PBEsol ΔSCF on r2SCAN+rVV10 geometries predicts that a C atom (in C6H14O3V; bonded to 3 H and C; one of 4 alike) of the adsorbed product of the step O-H* + VO(OiPr)3 → O-VO(OiPr)2* + iPrOH on (101)-oriented α-cristobalite SiO2 with a single-silanol surface concentration of 4.9 × 10¹⁴ cm⁻² (surface coverage 0.61 nm⁻²) (remark: its lab check passed, but had no case like this; the product may have lower forms) has a C 1s core-electron binding energy (CEBE) from the adsorbate-free substrate's vacuum level on a scale anchored to one measured line of 290.50 eV.